According to HSE06, a silicon substitutional on boron in zinc blende BN (charge 0, spin 1/2, about C3v symmetry, nucleus: N with 4 B at 1.57 Å, 4.67 Å from the atom with the most spin) (remark: this charge is never the stable one; the cell is far too small for this state) has an isotropic part of the nitrogen-14 hyperfine tensor of 13.9 MHz, a ¹⁴N dipolar HFCC A_dip (A∥ = A_iso + 2A_dip) of 0.02 MHz, an e²Qq/h (¹⁴N) of -0.04 MHz, a spin-up minus spin-down electron count in the atom's Voronoi cell of 0.004 electrons and a l = 0 projected spin population in the atom's PAW sphere of 0.004 electrons.
According to B2GP-PLYP-D3(BJ)//ωB97X-D3(BJ), the gas-phase dissociation Sc(NH2)(NEtMe)2 → Sc(NEtMe)2 + NH2 (remark: not checked against measurements) has an energy required to break the bond at T = 0 K of 4.33 eV.
At the r²SCAN level, Pt_i in amorphous Ni50Zr50 (relaxed from the largest voids, mean over sites) (remark: a learned potential made the glass) shows a Bader partial charge of platinum at the transition state of the lowest-activation-energy hop of -1.76 e, an atomic volume of Pt from Bader analysis, saddle point of the easiest hop of 24.5 Å³, a magnetic moment of Pt at the saddle point of the lowest-barrier hop of 0 μ_B and a shortest interatomic distance to Pt at the saddle point of the minimum-barrier jump of 2.52 Å.
According to ωB97M-V/C-PCM//B3LYP-D4, the aqueous cleavage of the Si-H bond of SiH(NH2)2-H (a cluster model of hydrogen-rich nitride or polysilazane) by HF (3 further explicit waters, etchant at 1 mol/L, associative path) (remark: this method missed its lab check) has a relative Gibbs energy of the pre-reactive complex (25 °C, separated reactants as zero) of 13.1 kJ mol⁻¹, a free energy of the Si–F bond-forming transition state TS1 relative to the isolated reactants at 25 °C of 23.6 kJ mol⁻¹, a free-energy difference at 25 °C (first intermediate, an adduct, minus separated reactants) of -43.4 kJ mol⁻¹, a G(TS2) − G(separated reactants) at 25 °C (TS2: Si–O formation + 2 H transfers) of 25.9 kJ mol⁻¹, a Gibbs free energy of the second intermediate (adduct) relative to the separated reactants at 25 °C of -70.1 kJ mol⁻¹ and a ΔG_TS3 relative to the separated reactants, Si-H cleavage coupled to H transfer, 25 °C of 18.1 kJ mol⁻¹.
According to HSE06 ΔSCF on r²SCAN+rVV10 geometries, an I atom (bonded to Hf; one of 4 alike) of intact adsorbed HfI4 on amorphous SiO2 bearing 2.1 trimethylsiloxy (OSiMe3) groups and 2.1 OH per nm² (coverage 0.69 per nm²) (remark: not checked against measurements; one small patch, and a learned potential made the glass; the surface is metastable, as it has a lower form) has an I 3d5/2 XPS chemical shift referenced to the I atom bonded to Hf in the free HfI4 molecule of -2.52 eV.
According to ωB97M-V/SMD//B3LYP-D4, the aqueous cleavage of the Si-N bond of SiCl(OH)2-NHSiH3 (a cluster model of nitride with leftover Cl) by HF2⁻ with NH4⁺ (3 further explicit waters, etchant at 1 mol/L, its parts already together, associative path) (remark: this method missed its lab check; ωB97M-V's Si-N barriers are far below those from measured etch rates) has a ΔG‡(25 °C, largest rise from reactants or any earlier minimum) of 38.6 kJ mol⁻¹ and a log10 of the pseudo-first-order Eyring rate constant per bond in s⁻¹ at 25 °C and 1 mol/L preassociated etchant of 6.0.
According to r²SCAN, an O atom (bonded to 3 Ga; 3.19 Å from the defect) at an O vacancy holding one H (charge -1; as H on metal; the missing O was bonded to 3 Ga; nearest metals Ga at 1.6 Å, Ga at 1.7 Å, Ga at 2.2 Å, Zn at 3.3 Å and Ga at 3.5 Å) in amorphous Ga-Zn-O with Ga:Zn = 2:1 (remark: such values missed their lab check; a learned potential made the glass; metals trap two of the electrons) has a ¹⁷O C_Q of 5.51 MHz and a η (EFG) of 0.42.
At the r²SCAN+rVV10 level, a free-standing (0001) film of 6 cation layers cut from hexagonal (P-3m1) La2O3 (indexed on a 3.9 × 3.9 × 6.1 Å cell, 2×2 cell, bare, doped with 1 Si for La and 1 N for O per 53 Å² cell, dopants in the outermost cation layer) (remark: not checked against measurements; includes a lasting rearrangement of the host) shows an avg. effective CN of Si of 4.0, a ⟨d_bond⟩ of Si of 1.698 Å, an average Bader charge of Si of 3.12 e, an average cation coordination of N of 4, a ⟨d_bond⟩ of N of 2.370 Å and an average Bader charge of N of -2.03 e.
At the r²SCAN level, a substitutional arsenic dopant neighboring a substitutional arsenic dopant in Si (net spin 0 μB at charge +2 and 1 μB at charge +1) (remark: the pair isn't bound at some charges; such values missed their lab check) shows a Franck–Condon energy EFC in final charge state +2, from the ground-state geometry of initial charge state +1 of 0.18 eV, a HR factor, q = +2, starting at the q = +1 geometry of 7.6, an accepting-mode phonon energy ħΩ for charge state +2, along the +2/+1 configuration coordinate of 24 meV, a Franck–Condon energy EFC in final charge state +1, from the ground-state geometry of initial charge state +2 of 0.14 eV, a HR factor, q = +1, starting at the q = +2 geometry of 7.0 and an accepting-mode phonon energy ħΩ for charge state +1, along the +2/+1 configuration coordinate of 20 meV.
According to PBEsol, diffusion of the Si vacancy along the coincidence interface of tetragonal MoSi2(110) with N-terminated WC-type TaN(0001) (matched at 4:9 surface cells, rotated by 0.1°, TaN strained by 2.8% and 2.5%) (remark: the same calculation in r2SCAN missed its lab check; an idealized interface) has a migration barrier in the easiest direction minus the bulk's, plus the segregation energy of -0.38 eV.
According to PBEsol, Ru diffusion along the coincidence interface of Rh(111) with Al-terminated α-Al2O3(0001) (matched at 3:1 surface cells, rotated by 30°, Al2O3 strained by -2.2% and -2.2%) (remark: the same calculation in r2SCAN missed its lab check; an idealized interface; not relaxed in its magnetic state; the cell's two interfaces act on each other across the thin layer) has a migration energy of the substitutional ruthenium–rhodium vacancy complex along [-101] of 2.27 eV and a migration energy of the substitutional ruthenium–rhodium vacancy complex along [1-21] of 2.27 eV.
At the harmonic transition-state theory on rev-vdW-DF2 level, AlI3* dissociating to AlI2* + I* on Al/Cu-terminated η2-CuAl(001) (b < c < a) (remark: this method missed its lab check on barriers) shows a decadic logarithm of the forward rate coefficient in s⁻¹ at 200 °C of 11.2, a decadic logarithm of the forward rate coefficient in s⁻¹ at 300 °C of 11.5, a decadic logarithm of the forward rate coefficient in s⁻¹ at 400 °C of 11.7, a lg(k_rev/s⁻¹) at 300 °C, site-normalised, unit coverages of 10.5 and a log10 of the reaction probability per gas-surface collision at 300 °C of 0.0.
According to PBEsol (partly with r²SCAN force constants) + T-matrix and Boltzmann transport, a fluorine interstitial defect in C (space group Fd-3m) (charge -1, no free-carrier scattering, 1e20 defects/cm³) (remark: the same calculation in r2SCAN missed its lab check on dopants that give free carriers; may not be converged in the phonon mesh; from a small supercell, whose images affect the defect strongly; rough, as an atom is too loosely held to be harmonic) has a κL at 200 K of 1320 W m-1 K-1, a κL at 400 K of 653 W m-1 K-1 and a κL at 600 K of 499 W m-1 K-1.
At the r²SCAN level, a substitutional scandium dopant in Zr (space group P63/mmc) shows an atomic magnetic moment of scandium of 0 μ_B, an Ω_rel of 0.0 Å³ and a shortest scandium-zirconium distance of 3.19 Å.
According to r²SCAN-D4/SMD//B3LYP-D4 with no outer waters, the aqueous conversion of [Zn(CH2N5)2(OH)(H2O)]⁻ (distorted tetrahedral, singlet, ligand bound by 2 ring N) to [Zn(CH2N5)2(OH)]⁻ (trigonal planar, singlet, ligand bound by 2 ring N) (balanced by liquid water; ligand, in any protonation state: 5-aminotetrazolate) (remark: not checked against measurements) has a change in standard Gibbs free energy at 25 °C of 18.5 kJ mol⁻¹.
According to PBEsol on r²SCAN geometries, La on Ta's site (0.8 Å outside the electrode's outer plane; nearest its centre are La at 0.0 Å, O at 2.4 Å and N at 2.5 Å) in a stack of amorphous Al2O3 between TaN(001) electrodes with 4.8 more O per nm² (remark: atoms' shifts narrowly missed their lab check; one small model of the interface; the stack has a lower, rebuilt form; includes a wider rearrangement of the stack; atoms move off their sites) has a change in initial-state N 1s binding energy caused by the defect at one atom 2.8 Å from its centre of -0.22 eV, a change in initial-state O 1s binding energy caused by the defect at one atom 3.0 Å from its centre of 0.08 eV, a change in initial-state O 1s binding energy caused by the defect at one atom 3.2 Å from its centre of -0.01 eV, a defect-induced Ta 4f XPS binding energy shift in the initial-state approximation for an atom located 3.3 Å from the center of the defect, ranked 3rd of the 3 types there in descending order of value of -0.27 eV, a defect-induced Ta 4f core-level binding energy shift (initial-state approximation, single atom at 3.3 Å from the defect centre, 2nd highest in value of 3 groups there) of 0.00 eV and an initial-state contribution to the defect-induced Ta 4f binding-energy shift ΔEB of an individual atom 3.3 Å from the defect center (algebraically largest of 3 distinct shifts at that distance) of 0.11 eV.